Computed values

r2SCAN+rVV10 predicts that a freestanding sheet of zirconium(IV) selenide in P6_3mc (layer count 2) has a m_h* (harmonic average over directions) of 0.202 m_e.
HSE06 predicts that a (110) film of YNiCu (about 9 Å thick (on the ordered crystal's own axes), with Au for the outermost Cu) has a D(E) averaged from about 0.2 eV below to about 0.2 eV above E_F of 0.438 states/eV per atom.
HISS gives a neutral P-on-Rh antisite (site 2 of 2) in LaRh2P2 in P3221 (30-atom cell) a D(E) averaged from about 0.4 eV below to about 0.4 eV above E_F of 0.382 states/eV per atom.
HSE06 gives LaCuSO in R3m a median photon energy hν for optical transitions of 6.665 eV.
PBEsol gives Li2ZnSiSeSTe2 in P1 a S-wave velocity of the polycrystalline material of 1.932 km/s and an elastic Debye temperature θ_D of 223.8 K.
r²SCAN predicts that a (111)-oriented surface of Tl2ReCl6 in Fm-3m (film 22.5 angstroms in thickness) (remark: not the ground state) has a net magnetic moment μ of 0.33 μB/atom.
DD-PBE0 predicts that CaIn2O4 in Cmcm has a computed largest eigenvalue gap in the neighborhood of the Fermi level of 3.768 eV and a computed HOMO-LUMO energy gap ΔE_HL of 3.768 eV. In the lab, CaIn2O4 (Pnma) shows a band gap of 3.2 eV (powder, approximate, RuO2-loaded photocatalyst).
PBEsol predicts that Ba2ScBiO6 in R-3 has an a of 5.905 Å and a lattice constant c of 14.43 Å.
PBEsol predicts that the point defect Sr(Ca) in Ca2CoC in I-42d (substituted fraction x = 1/12) has a D(E) averaged from about 0.4 eV below to about 0.4 eV above E_F of 0.609 states/eV per atom.
r²SCAN gives a (110)-oriented surface of MnP-type vanadium(II) sulfide (film 5.5 angstroms in thickness) (remark: doubtful) a nearest-neighbor distance averaged over all atoms of 2.346 Å, a distance between the top and bottom atomic planes of the slab of 6.136 Å and a shortest interatomic distance of 2.309 Å.
HLE17 gives the point defect Te(Se) (site 1 of 3) in a sheet of ordered HfS0.5Se1.5 (substituted fraction x = 1/18) an E_vac − E_VBM of 7.22 eV.
rev-vdW-DF2 predicts that niobium subcarbide in Pbcn has a D(E) averaged from about 0.4 eV below to about 0.4 eV above E_F of 0.561 states/eV per atom.
HSE06 gives the point defect V(Se)^0 (site 2 of 2) in Mo4SSe2Te5 in P3m1 (36-atom simulation cell) a computed HOMO-LUMO energy gap ΔE_HL of 0.000 eV.
PBEsol gives TaMn4Cr in Amm2 a mean interatomic distance between manganese and its 8 nearest neighbouring atoms of 2.492 Å.
MACE-MPA-0 (machine-learned potential) gives Mg3Au2InGe3 in Cm (remark: doubtful: the cell and its end members may not have kept one structure) a Mg3Au2Ge4–Mg3Au2In4 mixing energy (C2/m endmembers as reference) of 3.108 meV atom⁻¹.
PBEsol predicts that GaAl2AsSb2 in Cm has a wavenumber of the lowest-lying optical phonon at the Brillouin zone centre (negative if imaginary) of 58.52 1/cm.